DFT results

At the B2GP-PLYP-D3(BJ)//ωB97X-D3(BJ) level, the gas-phase dissociative ionization e⁻ + InCl2(OSiH3) → InCl2⁺ + SiH3O + 2 e⁻ (remark: not checked against measurements) shows a thermochemical threshold at 0 K of 11.86 eV.
At the r2SCAN+rVV10//rev-vdW-DF2 level, CH2C(O)CHNC adsorbed on the Cu(111) surface (remark: the same calculation in rev-vdW-DF2 missed its lab check) shows an energy of formation from CH4(g), NH3(g), H2O(g) and H2(g) of 7.51 eV.
According to LDA, Al,Ta co-doped antipolar orthorhombic Pbca HfO2 with 6.25% Al and 6.25% Ta on the cation sites (0 GPa, Hf28Al2Ta2O64 quasirandom supercell, single configuration) (remark: not checked against measurements) has a ΔE vs. Pca2_1 of -3.3 meV per formula unit.
According to scalar-relativistic LDA, a pair of neutral H atoms in vacuum (zero of energy at infinitely separated atoms, lowest electronic state obtained) (remark: not checked against measurements) has a pair potential V(r) at r = 0.25 Å of 15.83 eV, a pair potential V(r) at r = 0.3 Å of 8.509 eV, a pair potential V(r) at r = 0.35 Å of 3.827 eV, a pair potential V(r) at r = 0.4 Å of 0.738 eV, a pair potential V(r) at r = 0.45 Å of -1.333 eV and a pair potential V(r) at r = 0.5 Å of -2.726 eV.
At the B2GP-PLYP-D3(BJ)//ωB97X-D3(BJ) level, the gas-phase dissociative ionization e⁻ + Hf(NMe2)(OH)2 → Hf(NMe2)(OH)⁺ + OH + 2 e⁻ (remark: not checked against measurements) shows a thermochemical threshold at 0 K of 11.51 eV.
At the r2SCAN level, a Ga atom (bonded to 4 O at 1.80 to 1.91 Å) in low-density a-InGaZnO4 (ρ = 5.53 g/cm³) (defect-free quenched configuration #1) (remark: such values missed their lab check; a learned potential made the glass) shows a ⁷¹Ga C_Q of 19.6 MHz and an asymmetry parameter η of the electric field gradient tensor of 0.40.
At the r2SCAN+rVV10 level, Ca-doped polar orthorhombic ZrO2 (Pca2₁) with Ca on 3.12% of cation sites and charge-compensating vacancies on 1.56% of O sites (unstressed, a single quasi-random Zr31CaO63 supercell, uniform P reversal in which polar and spacer layers trade places) (remark: not checked against measurements) shows a ferroelectric switching energy barrier of 40.4 meV per formula unit, a total energy change on polarization reversal with the dopant configuration frozen of 18.3 meV per formula unit and a half of the polarisation reversal 2P_s along the c-axis of 49.0 μC/cm².
At the RPBE//rev-vdW-DF2 level, CH3CH(ads) → CH3C(ads) + H(ads) on Si-terminated IrSi(011) (axes b < a < c) shows an E_TS − E_IS, with the adsorbed reactant as initial state of 1.22 eV.
According to r2SCAN + harmonic transition-state theory, regular Ga-O bonding site near the all-amorphous interface of Al2O3 on InGa3Zn2O8 (0.9 Å into the amorphous InGa3Zn2O8 from interface 2, total charge 0, reaction: Ga-O + H2 → Ga-H + H-O) (remark: one path at one site in one model; only H's modes are counted; no tunnelling; not checked against measurements) has a ratio of forward rate constants for H and D, k_f(H)/k_f(D), at 125 °C of 1.7, a ratio of forward rate constants for H and D, k_f(H)/k_f(D), at 400 °C of 1.8, a reverse H/D kinetic isotope effect at 125 °C of 2.7 and a reverse H/D kinetic isotope effect at 400 °C of 2.0.
At the harmonic transition-state theory on r2SCAN+rVV10//rev-vdW-DF2 level, Cp ligand loss from Al(CH3CH(CH2)CH3)(Cp)* to give Al(CH3CH(CH2)CH3)* and adsorbed Cp on Al/Ir-terminated IrAl(110) (remark: the same calculation in rev-vdW-DF2 missed its lab check on barriers; the saddle is mainly another motion than the bond's breaking) shows a log10 of the forward rate coefficient in s⁻¹ at 200 °C of 5.2, a log10 of the forward rate coefficient in s⁻¹ at 300 °C of 6.7, a log10 of the forward rate coefficient in s⁻¹ at 400 °C of 7.8 and a log10 k_b (s⁻¹ per site, unit coverages) at 300 °C of 7.7.
At the HSE06 on r2SCAN geometries (VASP) level, Li occupying an interstitial site at a (111) extrinsic fault in gallium arsenide GaAs (F-43m, no. 216) (charge q = +1, vs. its ground-state bulk site on the polar fault's lower-energy side) (remark: not checked against measurements; uncertain by about 0.005 eV from the potential step across the fault) shows an E_site (0.4 Å from the fault midplane toward the cation face, neighbors: 4 As) of -0.022 eV.
At the HSE06 level, a magnesium atom occupying a hafnium lattice site in hafnium zirconium oxide HfZrO4 (Pc, no. 7) (spin state with total moment 1 μB for defect charge +1 and 0 μB for defect charge 0, metastable form of the defect at charge 0) (remark: the same atoms are lower as another defect; the host also self-traps holes; from an extrapolated curve; such barriers missed their lab check, and real ones can be far lower) shows a classical barrier for hole capture at charge state 0 (configuration-coordinate diagram) of 0.05 eV and a ΔE_b for h⁺ capture (Marcus), initial charge state 0 of 0.06 eV.